Simulation summary

Br-terminated Si(111) (one Br per surface Si atom), etch step (*Si)3SiBr + H2O(g) → (*Si)2SiBr(OH) + *SiH (H2O breaking the Si-Si back bond), 1.15 nm² cell; RPBE//r²SCAN+rVV10 (remark: r2SCAN+rVV10 missed its lab check on barriers; a higher saddle may lie on the way); activation energy Ea with respect to the adsorbed reactant state 3.22 eV; transition state energy ETS referenced to the free reactants 3.26 eV; energy barrier for the reverse reaction 1.74 eV; largest energy rise from any state to a later one on the reaction profile (overall barrier) 3.26 eV
pristine (110) facet of InP, reaction AsH3(g) → AsH2* + H* (dissociative adsorption; AsH2 goes to the In atom and H to the P atom) at two bonded surface atoms (bare In and bare P), 1.47 nm² cell; r²SCAN+rVV10 (remark: this method missed its lab check on barriers); reaction barrier with respect to the adsorbed initial state 1.05 eV; transition state energy ETS referenced to the non-interacting reactants 0.41 eV; backward energy barrier 1.43 eV
pristine Co(0001), reaction MoOCl4 → MoCl4* + O*, 0.84 nm² cell; rev-vdW-DF2//r²SCAN+rVV10 (remark: r2SCAN+rVV10 missed its lab check on barriers; other bonds change too; the adsorbed molecule has a nearly broken bond; the path was followed in a higher electronic state); reaction barrier from the adsorbed state 0.65 eV
clean m-ZrO2(-111), etch step *OH + *OH → *O + H2O(g) (H2O forming from OH and a neighbouring OH; once the site has reacted with 2 HBr), 1.33 nm² cell; r²SCAN+rVV10 (remark: not checked against measurements; a higher saddle may lie on the way; the initial surface may have a lower form; the saddle covers only a later part of the step); E_act 1.19 eV
Cl-terminated Si(001)-(2×1) with one subsurface Ge atom directly below the reaction site, reaction SiCl2(g) + Cl* → SiCl3* (insertion in a surface bond) at a surface Si atom, 2.36 nm² cell; ωB97M-V//r²SCAN+rVV10 with a CCSD(T) cluster correction (remark: not checked against measurements); energy barrier measured from the adsorbed state 0.54 eV; relative energy of the transition state (zero = separated reactants) 0.24 eV; activation energy for the back reaction 1.87 eV; maximum uphill energy along the reaction pathway, from any state to any later one 0.54 eV
F-terminated β-Ga2O3(010) (11.6 F/nm²), ligand transfer F* + GeCl4 → Cl* + GeFCl3, which hands Cl to a top Ga atom (originally bonded to 3 F and 2 O), 1.37 nm² cell; rev-vdW-DF2//r²SCAN+rVV10 (remark: r2SCAN+rVV10 missed its lab check on barriers; the surface is metastable, as it has a lower form); energy barrier from the adsorbed state 0.47 eV; apparent activation barrier relative to the separated reactants -0.14 eV; reverse barrier from the adsorbed products 0.21 eV
amorphous SiO2 with 4.1 OH/nm², reaction O-[C4H12NSi]* + MoOCl4 → O-MoCl4(O[C4H12NSi])* at a full inhibitor layer of bis(dimethylamino)dimethylsilane (bound by SiMe2(NMe2)2 + H* → SiC4H12N* + C2H7N; 2.1 per nm²), less one molecule per cell,, 1.45 nm² cell; HSE06-D3(BJ)//r²SCAN+rVV10 (remark: not checked against measurements; its electronic state is in doubt; one patch of a glass that a learned potential made; the adsorbed precursor is ionized, so this holds only at about one per cell; the reference layer relaxed to a lower form; the slab has a lower form); reaction barrier from the adsorbed state 2.68 eV
bare TiN(100), reaction HfCp(NMe2)3 → Hf(C5H5)(NMe2)2* + NMe2* (HfCp(NMe2)3 = (cyclopentadienyl)tris(dimethylamido)hafnium), 1.16 nm² cell; optB88-vdW//r²SCAN+rVV10 (remark: r2SCAN+rVV10 missed its lab check on barriers; a higher saddle may lie on the way; crowded by its periodic images); reaction barrier from the adsorbed state 0.89 eV; ΔETS (vs. separated reactants) -1.06 eV
amorphous TiO2 with 4.1 OH per nm², reaction BuSH → SBu* + H* (by S-H scission; BuSH = butanethiol), 1.46 nm² cell; r²SCAN+rVV10 (remark: this method missed its lab check on barriers; one patch of a glass that a learned potential made); reaction barrier from the adsorbed state 0.31 eV; ΔETS (vs. separated reactants) -0.81 eV
4H-polytype SiC(11-20) covered by H, reaction SiHCl(g) + H* → SiH2Cl* (insertion in a surface bond) at a surface Si atom, 1.07 nm² cell; ωB97M-V//r²SCAN+rVV10 with a CCSD(T) cluster correction (remark: not checked against measurements); energy barrier measured from the adsorbed state 0.41 eV; relative energy of the transition state (zero = separated reactants) -0.22 eV; activation energy for the back reaction 1.77 eV
Cl-passivated Ge(110), reaction SiH4(g) + Cl* → H* + SiH3Cl(g) (exchange with a surface group; the two bonds swap partners) at a surface Ge atom, 1.36 nm² cell; RPBE//r²SCAN+rVV10 (remark: not checked against measurements; includes the strain of a crowded layer); energy barrier measured from the adsorbed state 2.30 eV; relative energy of the transition state (zero = separated reactants) 2.35 eV; reverse barrier from the adsorbed products 3.18 eV; energetic span δE, max(Ej − Ei) with state j after state i, desorption included 2.35 eV
pristine W(110), reaction Ru(C6H6)(chd) → C12H13Ru* + H* (by C-H scission; Ru(C6H6)(chd) = (benzene)(1,3-cyclohexadiene)ruthenium), 1.13 nm² cell; rev-vdW-DF2//r²SCAN+rVV10 (remark: r2SCAN+rVV10 missed its lab check on barriers; crowded by its periodic images; the adsorbed molecule has a nearly broken bond); reaction barrier from the adsorbed state 1.09 eV
amorphous Si3N4 with 4.3 NH2 and 4.3 NH per nm², reaction N-H* + HfCl4 → N-HfCl3* + HCl, 1.16 nm² cell; r²SCAN+rVV10 (remark: this method missed its lab check on barriers; its edge-sharing tetrahedra may be unusually reactive; one patch of a glass that a learned potential made; the slab has a lower form); reaction barrier from the adsorbed state 0.79 eV; ΔETS (vs. separated reactants) -1.29 eV
pristine Pt(111), reaction MoCl5 → MoCl5* (between the inhibitors) at a full inhibitor layer of trimethoxy(propyl)silane (bound by Si(nPr)(OMe)3 → SiC6H15O3* + ½ H2; 1.8 per nm²), 1.67 nm² cell; r²SCAN+rVV10 (remark: not checked against measurements; the adsorbed precursor is ionized, so this holds only at about one per cell; the inhibitors move aside, over an unknown barrier; the top may be a constrained point on the way into the layer); reaction barrier from the adsorbed state 0.23 eV
amorphous Al2O3 with 7.2 OH per nm², reaction O-H* + GaCl3 → O-GaCl2* + HCl, 1.11 nm² cell; ωB97M-V//r²SCAN+rVV10 (remark: r2SCAN+rVV10 missed its lab check on barriers; includes a surface proton's move; one patch of a glass that a learned potential made; other bonds change too; the saddle covers only part of the step; the slab has a lower form); reaction barrier from the adsorbed state 1.37 eV
H-covered (0001) surface of AlN, reaction Ga(CH3)3(g) + H* → Ga(CH3)2* + CH4(g) (exchange with a surface group; the molecule's C atom bonds to the surface group's H atom, and the rest of the molecule stays on the surface) at a surface Al atom, H on three top atoms in four, 1.00 nm² cell; RPBE//r²SCAN+rVV10 (remark: not checked against measurements; other bonds change too); Ea from the start of the path 2.92 eV; relative energy of the transition state (zero = separated reactants) 2.12 eV
F-covered monoclinic HfO2(-111), 18.3 F atoms/nm², ligand transfer F* + BBr3 → Br* + BFBr2, which hands Br to a top Hf atom (originally bonded to 5 F and 3 O), 1.31 nm² cell; r²SCAN+rVV10 (remark: this method missed its lab check on barriers; a lower path may exist; a surface atom is also pulled from its site; the starting site has a lower form; the surface is metastable, as it has a lower form); energy barrier from the adsorbed state 0.87 eV; apparent activation barrier relative to the separated reactants 0.41 eV; reverse barrier from the adsorbed products 0.56 eV
hydrogenated a-SiCN containing 39 atom % H (Si36N22C28H54 supercell), reaction Si-H + H2O → Si-OH + H2 of one molecule with one Si-H bond, at the bond with the lowest transition state found; rev-vdW-DF2 on r²SCAN+rVV10 geometries (remark: barely checked against measurements; the glass is a bond-switching model; probably about 0.2 eV too low, to judge by coupled cluster on molecules); activation barrier ΔE‡ referenced to the molecule's most stable precursor state at the bond 1.48 eV
bare Mo(110), reaction H2O → OH* + H* (dissociative adsorption), 1.12 nm² cell; rev-vdW-DF2//r²SCAN+rVV10 (remark: r2SCAN+rVV10 missed its lab check on barriers); energy barrier measured from the adsorbed state 0.37 eV; relative energy of the transition state (zero = separated reactants) -0.31 eV; activation energy for the back reaction 1.78 eV
bare Ag(111), reaction SiMe3(NMe2) → SiMe3* + NMe2* (dissociative adsorption), 1.15 nm² cell; r²SCAN+rVV10 (remark: this method missed its lab check on barriers); energy barrier measured from the adsorbed state 2.32 eV; relative energy of the transition state (zero = separated reactants) 1.45 eV; activation energy for the back reaction 0.87 eV; maximum uphill energy along the reaction pathway, from any state to any later one 2.32 eV